Computed values

Within GAM, 3R-MoS2 in R3m (-1.6% biaxial strain in the (0001) plane) is found to have a calculated lowest direct bandgap of 1.867 eV.
tetragonal Ca-Zr-Ir compound CaZrIr2 in P4/mmm, No. 123 ((001) biaxial strain, ε = -1.5%) was studied in MACE-MPA-0 (machine-learned potential), where its energy difference ΔE with respect to the unstrained lattice equals 4.881 meV per atom and its ⟨σ_∥⟩ (tension positive) equals -2.716 GPa.
trigonal CaAg2Te2 (calcium silver telluride) in P-3m1, No. 164 was studied in hybrid DFT (HSE06), where its m_e* equals 0.14 m_e.
Within DFT (LDA), A15 Mo3Sn in Pm-3n, No. 223 (under biaxial strain of -3% in the (001) plane, other dimensions fixed) is found to have an average DOS within approximately ±0.2 eV of the Fermi level of 0.577 states/eV per atom.